Task: estimate the transition-state theory on r²SCAN+rVV10 result for the reaction Hf(NMe2)4 → Hf(NMe2)3* + NMe2* (Hf(NMe2)4 = tetrakis(dimethylamido)hafnium) at a full inhibitor layer of aniline (bound by aniline → C6H6N* + H*; 1.7 per nm²), less one molecule per cell, on clean a-HfO2 surface (1.19 nm² cell, gas at 10 Pa) (remark: not checked against measurements; from a constrained structure, not a true saddle; one patch of a glass that a learned potential made; the constraint may raise the top; the reference layer relaxed to a lower form; with estimated vibrations).
Answer: Arrhenius Ea of the reaction from the adsorbed state at 250 °C 1.05 eV, log10 of the pre-exponential factor for the reaction from the adsorbed state in s⁻¹ at 250 °C 13.1, log10 of the forward rate constant from the adsorbed state (s⁻¹) at 250 °C 3.0 and decadic logarithm of the reaction probability per incident molecule at 250 °C 0.0